formula  space group  method  volume [Å³ per atom]
Sb2Ga3BP6  Pmm2  r²SCAN  20.8